First-principles data

At the r2SCAN+rVV10 level, monoclinic (P21/c) ZrO2 with Be on 3.12% of the cation sites and compensating vacancies on 1.56% of the O sites (clamped to the polar phase's (111) plane at +2% biaxial strain, in its own lowest orientation, one quasi-random Zr31BeO63 cell) shows a mean BEC of Be of 2.00 e, a mean BEC of Zr of 5.28 e and a mean BEC of O of -2.63 e.